Simulation summary

## Bi2HfBa in R-3m, no. 166, (0001) in-plane biaxial strain of -2%
LDA (VWN) results
density of electronic states g(E) within roughly 0.2 eV on either side of the Fermi level: 0.257 states/eV per atom
Fermi velocity averaged over the Fermi surface: 5.876 10⁵ m/s

## In3RuIr2Mg3 in P-62m, no. 189
MS-PBEl results
density of electronic states g(E) within roughly 0.2 eV on either side of the Fermi level: 0.678 states/eV per atom

## Au2K in Imma, no. 74
DFT-PBEsol results
density of electronic states g(E) within roughly 0.2 eV on either side of the Fermi level: 0.229 states/eV per atom
Hill shear modulus: 15.88 GPa
polycrystalline Young's modulus (Hill): 43.18 GPa
isotropic Poisson ratio (VRH): 0.359
polycrystalline longitudinal sound velocity: 2.718 km/s
isotropic aggregate VS: 1.274 km/s

## Ni4Fe in Immm, no. 71
SCAN results
density of electronic states g(E) within roughly 0.2 eV on either side of the Fermi level: 0.870 states/eV per atom
spin polarization near EF: -67.25 %
largest local spin magnetic moment μ_spin: 3.010 μ_B